Calculated properties

## Sn₆Au₄La (space group No. 121)
r²SCAN results
spectral extent of optical hyperbolicity: 0.00 eV
average imaginary part of the interband relative permittivity (800–2500 nm): 62

## AlAuAg₂Y₄ (space group No. 166)
r²SCAN results
spectral extent of optical hyperbolicity: 0.00 eV
average imaginary part of the interband relative permittivity (800–2500 nm): 27

## SnPd₂LaSb (space group No. 129)
r²SCAN results
spectral extent of optical hyperbolicity: 0.00 eV
average imaginary part of the interband relative permittivity (800–2500 nm): 28

## In₄PtRuSr₂ (space group No. 38)
r²SCAN results
spectral extent of optical hyperbolicity: 0.00 eV
average imaginary part of the interband relative permittivity (800–2500 nm): 31

## SnAu₂Ca₂ (space group No. 15)
r²SCAN results
spectral extent of optical hyperbolicity: 0.00 eV
average imaginary part of the interband relative permittivity (800–2500 nm): 47

## Sc2Zn3Ga4 (space group Cmce)
r²SCAN results
spectral extent of optical hyperbolicity: 0.00 eV
average imaginary part of the interband relative permittivity (800–2500 nm): 51

## BaSrPt10 (space group Pmmm)
r²SCAN results
spectral extent of optical hyperbolicity: 0.00 eV
average imaginary part of the interband relative permittivity (800–2500 nm): 49

## Au₄PtCa₅ (space group No. 123)
r²SCAN results
spectral extent of optical hyperbolicity: 0.00 eV
average imaginary part of the interband relative permittivity (800–2500 nm): 8.6

## Zn₂AgMgBa (space group No. 44)
r²SCAN results
spectral extent of optical hyperbolicity: 0.00 eV
average imaginary part of the interband relative permittivity (800–2500 nm): 41

## GaOsThY (space group No. 38)
r²SCAN results
spectral extent of optical hyperbolicity: 0.00 eV
average imaginary part of the interband relative permittivity (800–2500 nm): 41

## La3Pt4Al4 (space group Immm)
r²SCAN results
spectral extent of optical hyperbolicity: 0.00 eV
average imaginary part of the interband relative permittivity (800–2500 nm): 36

## In₃Pt₂MgCa₂ (space group No. 8)
r²SCAN results
spectral extent of optical hyperbolicity: 0.00 eV
average imaginary part of the interband relative permittivity (800–2500 nm): 30

## Cu2AsO4 (space group I41/amd)
r2SCAN+U results
spectral extent of optical hyperbolicity: 0.83 eV
average imaginary part of the interband relative permittivity (800–2500 nm): 0.30

## SnMg₅La₆ (space group No. 65)
r²SCAN results
spectral extent of optical hyperbolicity: 0.00 eV
average imaginary part of the interband relative permittivity (800–2500 nm): 32

## GaIn₅La₆ (space group No. 65)
r²SCAN results
spectral extent of optical hyperbolicity: 0.00 eV
average imaginary part of the interband relative permittivity (800–2500 nm): 40

## Sr2Rh3Pt (space group R-3m)
r²SCAN results
spectral extent of optical hyperbolicity: 0.00 eV
average imaginary part of the interband relative permittivity (800–2500 nm): 48